Task: estimate the ωB97M-V//ωB97X-D3(BJ) result for the silyl-transfer reaction TiBr₄ + SiHCl₃ → Ti(SiCl₃)Br₃ + HBr in the gas phase (remark: not checked against measurements).
Answer: ΔH of reaction at 298 K 143.2 kJ/mol, reaction free energy ΔG at 100 °C and 1 bar 148.4 kJ/mol, reaction free energy ΔG at 200 °C and 1 bar 150.9 kJ/mol, reaction free energy ΔG at 300 °C and 1 bar 153.5 kJ/mol and reaction free energy ΔG at 400 °C and 1 bar 156.1 kJ/mol

Task: estimate the CCSD(T)//ωB97X-D3(BJ) result for the silyl-transfer reaction SiH₃N(CH₃)₂ + SiH₂Cl₂ → SiH₃SiHCl₂ + HN(CH₃)₂ in the gas phase (remark: not checked against measurements).
Answer: ΔH of reaction at 298 K 51.2 kJ/mol

Q: What does r2SCAN-D4//PBE0-D3(BJ) give for the gas-phase reaction Nb(CH3O)5 → Nb(CH3O)4 + CH3O (remark: not checked against measurements)?
A: The molar reaction enthalpy at 298 K is 370.0 kJ/mol.

Q: What does PBE0-D3(BJ) give for the gas-phase reaction Al(N(CH3)2)2(MeCp) → Al(N(CH3)2)(CH3N)(MeCp) + CH3 (remark: not checked against measurements)?
A: The molar reaction enthalpy at 298 K is 335.2 kJ/mol and the reaction entropy change, ΔS_r, at 298 K and 1 bar is 180 J/(mol K).

Task: estimate the PBE0-D3(BJ) result for the gas-phase reaction TiF4 + NH3 → TiF3(NH2) + HF (remark: not checked against measurements).
Answer: enthalpy change of the reaction at 298 K 89.8 kJ/mol and ΔS(298 K, 1 bar) for the reaction 27 J/(mol K)

Q: What does PBE0-D3(BJ) give for the gas-phase reaction AlH2(hfac) → AlH2 + hfac (hfac: hexafluoroacetylacetonate) (remark: not checked against measurements)?
A: The molar reaction enthalpy at 298 K is 560.0 kJ/mol and the reaction entropy change, ΔS_r, at 298 K and 1 bar is 199 J/(mol K).

Task: estimate the CCSD(T)//ωB97X-D3(BJ) (ωB97X-V for some structures) result for the gas-phase reaction of Ru(C₆H₆) with H₂ giving the oxidative-addition product RuH₂(C₆H₆) (remark: the same calculation in ωB97M-V missed its lab check on transition metals' reaction enthalpies).
Answer: ΔH of reaction at 298 K -141.7 kJ/mol

Q: What does ωB97M-V//ωB97X-D3(BJ) give for the protonolysis reaction Ir(CH₂CHCH₂)(CO)₃(g) + CH₃OH(g) → Ir(CH₃O)(CO)₃(g) + CH₃CHCH₂(g) (remark: this method missed its lab check on transition metals' reaction enthalpies)?
A: The ΔH of reaction at 298 K is 35.4 kJ/mol, the reaction free energy ΔG at 100 °C and 1 bar is 24.0 kJ/mol, the reaction free energy ΔG at 200 °C and 1 bar is 21.0 kJ/mol, the reaction free energy ΔG at 300 °C and 1 bar is 18.2 kJ/mol and the reaction free energy ΔG at 400 °C and 1 bar is 15.5 kJ/mol.

Task: estimate the PBE0-D3(BJ) result for the gas-phase reaction Mo(NtBu)2(StBu)2 + H2 → Mo(NtBu)2H(StBu) + tBuSH (remark: not checked against measurements).
Answer: enthalpy change of the reaction at 298 K 103.0 kJ/mol and ΔS(298 K, 1 bar) for the reaction 84 J/(mol K)

Task: estimate the ωB97M-V//ωB97X-D3(BJ) result for the gas-phase abstraction reaction of MoO₂Cl₂ with CH₃ to give MoO₂Cl and CH₃Cl (remark: this method missed its lab check on transition metals' reaction enthalpies).
Answer: ΔH of reaction at 298 K 44.8 kJ/mol, reaction free energy ΔG at 100 °C and 1 bar 36.6 kJ/mol, reaction free energy ΔG at 200 °C and 1 bar 35.0 kJ/mol, reaction free energy ΔG at 300 °C and 1 bar 33.6 kJ/mol and reaction free energy ΔG at 400 °C and 1 bar 32.5 kJ/mol

Task: estimate the PW6B95-D3(BJ)//ωB97X-D3(BJ) (ωB97X-V for some structures) result for the gas-phase oxygen transfer Ru(PhEt) + N2O → RuO(PhEt) + N2 (PhEt: ethylbenzene) (remark: the same calculation in ωB97M-V missed its lab check on transition metals' reaction enthalpies).
Answer: ΔH of reaction at 298 K -321.8 kJ/mol

Q: What does r2SCAN-D4//PBE0-D3(BJ) give for the gas-phase reaction BMe2(NiPr2) → BHMe2 + iPrN=CMe2 (remark: not checked against measurements)?
A: The enthalpy change of the reaction at 298 K is 182.2 kJ/mol.